Calculated properties

r2SCAN+rVV10 predicts that FE PbTiO₃ (tetragonal, P4mm, (001) orientation) contacted on both sides by VN(001) electrodes shorted together (17 cation planes thick, ending in TiO2, rock-salt VN strained to fit the film, abrupt single-domain model, at the interface that the polarization points away from) (remark: not checked against measurements; the electrode is strained by up to 5.3%) has a surface density of contacts between the film's Ti and the electrode's V of 26.6 per nm², a min. contact length (film Ti to electrode V) of 3.07 Å and an average Ti(film)–V(electrode) contact distance of 3.07 Å.